DFT results

We ran r2SCAN+rVV10 on the (20-1) face of Se<sub>2</sub>Te (space group C2) (terminated by a half layer of Te over Se, from the bulk band edges) and found that its electron affinity is 4.15 eV. When the (10-1) face of F<sub>7</sub>SnY (space group P2<sub>1</sub>/c) (terminated by YF<sub>2</sub> over 3 F, from the bulk band edges) is calculated with HSE, the electron affinity is 3.13 eV. When the (110) face of F<sub>6</sub>NaSb (space group Fm-3m) (terminated by 2 F over NaSbF<sub>2</sub>, from the bulk band edges) is calculated with r²SCAN, the electron affinity is 4.27 eV. When the (10-10) face of BaF<sub>6</sub>SrV (space group P-31c) (terminated by Sr (out of SrVF<sub>2</sub>) over 2 F, VF<sub>2</sub> (out of SrVF<sub>2</sub>) and 2 F, from the bulk band edges) is calculated with r2SCAN+U, the electron affinity is 0.12 eV. When SeZn (cubic, F-43m) is measured, the electron affinity is 4.09 eV. We ran r²SCAN on the (21-30) face of 6H-SeZn (terminated by a half layer of SeZn over SeZn, from the bulk band edges) and found that its electron affinity is 4.07 eV. When the (101) face of MgO<sub>3</sub>Sn<sub>2</sub> (space group Pnma) (terminated by Sn over O, from the bulk band edges) is calculated with r²SCAN, the electron affinity is 3.29 eV. When the (110) face of Bi<sub>3</sub>NbO<sub>7</sub> (space group P-1) (terminated by a half layer of Bi over 2 O, from the bulk band edges) is calculated with HSE, the electron affinity is 1.59 eV. When the (10-11) surface of ZnRhF6 (space group R-3) (ending in half a plane of Zn over F, from the bulk band edges) is calculated with r²SCAN, the electron affinity is 7.78 eV.